First-principles data

## gaseous Mo(CO)4(OH2)⁻, doublet, anion of: aquatetracarbonylmolybdenum
ωB97X-D3(BJ) results
highest Hirshfeld spin population on one carbonyl ligand: 0.28
Hirshfeld spin population on the aqua ligand: 0.02